formula & space group & functional & formation enthalpy [eV per atom] \\
\hline
NbSbO₅ & No. 2 & r2SCAN & -2.2 \\
Ca3UO4(CO3)2 & P21/c & HSE06 & -2.7 \\
Nd₂MgSiO₆ & No. 148 & r2SCAN & -3.4 \\
MgBe₃Te₄ & No. 121 & r²SCAN+rVV10 & -0.6 \\